Computed values

Bi1 In1 Se3, nanosheet; DFT (LDA); in-plane ⟨Y2D⟩: 64.49 N/m
Bi1 Sb1 Se3, nanosheet; DFT-PBEsol; in-plane ⟨Y2D⟩: 64.18 N/m
Mo1 S1 Te1, nanosheet; DFT-PBE; in-plane ⟨Y2D⟩: 99.99 N/m
SnSb2Se2Te2, sheet; DFT (LDA); in-plane ⟨Y2D⟩: 79.04 N/m
zinc thioaluminate, nanosheet; DFT-PBEsol; in-plane ⟨Y2D⟩: 116.5 N/m
Al2SeS, sheet; DFT-PBEsol; in-plane ⟨Y2D⟩: 76.30 N/m
Bi2SeTe2, sheet; SevenNet-l3i5 (machine-learned potential); in-plane ⟨Y2D⟩: 35.51 N/m
Ga2 In1 Li3 S6, nanosheet; DFT-PBEsol; in-plane ⟨Y2D⟩: 36.92 N/m
platinum diselenide, nanosheet; CHGNet 0.3.0 (machine-learned potential); in-plane ⟨Y2D⟩: 35.15 N/m
molybdenum diselenide, nanosheet; DFT-PBE; in-plane ⟨Y2D⟩: 103.6 N/m
ZrS2, sheet; rev-vdW-DF2; in-plane ⟨Y2D⟩: 78.43 N/m
chromium oxybromide, nanosheet; SevenNet-0 (machine-learned potential); in-plane ⟨Y2D⟩: 90.01 N/m
tin(II) iodide, nanosheet; DFT-PBE; in-plane ⟨Y2D⟩: 14.67 N/m
boron antimonide, nanosheet; DFT-PBEsol; in-plane ⟨Y2D⟩: 88.95 N/m
MoTe2, sheet; DFT-PBE; in-plane ⟨Y2D⟩: 78.54 N/m
tin monosulfide, nanosheet; vdW-DF2; in-plane ⟨Y2D⟩: 42.75 N/m